{"compound": "SiO2", "space_group": "I41/amd, #141", "system": "-0.8% uniaxial strain parallel to [100]", "method": "HSE06@PBE", "calculated E_gap [eV]": 7.90, "lab value": "unstrained SiO2 (quartz, P3121): band gap = 9.0 eV (approximate)"}